Task: estimate the DD-RSH-CAM result for Ru substituting for Sn in Cu2ZnSnS4 (I-4) (1 in 4).
Answer: calculated largest energy gap near the Fermi level 1.591 eV and calculated energy gap between occupied and unoccupied states 1.591 eV

Q: What does r2SCAN+SOC give for a substitutional platinum impurity at the gold site in Ba₂AuSn₃ (Fmmm) (on 1 of 4 sublattice sites) (remark: doubtful: it includes the strain energy of another functional's geometry)?
A: The substitution energy E_sub is -0.16 eV.

Task: estimate the PBEsol result for substitutional tantalum in face-centered cubic Ni (on 1 of 27 sublattice sites).
Answer: lattice constant a 3.489 Å, average bond length at the dopant site (12 nearest neighbors) 2.491 Å and relative change in volume per atom 2.278 %

Task: estimate the r²SCAN result for a substitutional ruthenium impurity at the gold site in NiAs-type AuSn (on 1 of 16 sublattice sites).
Answer: lattice constant a 4.318 Å, length of lattice vector c 5.600 Å, average bond length at the dopant site (8 nearest neighbors) 2.743 Å and relative change in volume per atom -1.696 %

Task: estimate the HSE06 result for a (110)-oriented surface of CdHg₂Se₂Te (Cmc2₁) (19.8 Å thick).
Answer: calculated lowest direct bandgap 1.022 eV

Task: estimate the PBEsol result for a neutral nickel-site vacancy (site 4 of 4) in Pd₃Ni₇ (C2/m) (30-atom simulation cell).
Answer: density of states within about 0.4 eV of the Fermi energy 1.486 states/eV per atom, spin polarisation in the vicinity of the Fermi level -61.89 % and largest local spin magnetic moment μ_spin 0.788 μ_B

Task: estimate the HSE06 result for a substitutional rhodium impurity at the calcium site in davemaoite (CaSiO₃) (Pm-3m) (on 1 of 8 sublattice sites) (remark: doubtful: it includes the strain energy of another functional's geometry).
Answer: substitution energy E_sub 8.03 eV

Task: estimate the LDA result for a (110)-oriented surface of full-Heusler NbNi₂Sn (13.0 Å thick) (remark: doubtful: it includes the strain energy of another functional's geometry).
Answer: surface formation energy 1.65 J/m²